DFT results

Ta2VN3 (P-6, #174) by MACE-MPA-0 (machine-learned potential) -> bulk modulus 244 GPa
Pt2Mo-type VNi2 (Immm, #71), +1% uniaxial deformation along [100] by PET-OMAD-S (machine-learned potential) (remark: without LO-TO splitting) -> ω_max(Γ) 277 cm⁻¹
AlBN2 (P-6m2), at 1.5 GPa by PBE+D3 -> calculated bandgap energy 2.22 eV
rock-salt GeTe by GW (G0W0@PBE) (remark: doubtful: the step to a band edge, which was taken from another method's bands, may not hold here) -> calculated bandgap energy 0.28 eV; vs measured: GeTe (amorphous): optical gap 0.5 eV (300 K, photon energy where absorption coefficient is 100 cm-1, optical absorption)